Calculated properties

Calculations on silicon on the aluminum site (next to 4 P) in rhombohedral InAl<sub>3</sub>P<sub>3</sub>Sb (R3m) (1 out of 12) with r2SCAN yield a lattice parameter a of 4.071 Å, a lattice constant c of 39.75 Å, an average of the 4 shortest interatomic distances from the doping site of 2.373 Å and a volumetric strain based on volume per atom of -0.411 %.
Calculations on tin on the platinum site in damiaoite (PtIn<sub>2</sub>) (6.25% Sn substitution) with r2SCAN yield a lattice parameter a of 6.437 Å, an average of the 8 shortest interatomic distances from the doping site of 2.981 Å and a volumetric strain based on volume per atom of 1.554 %.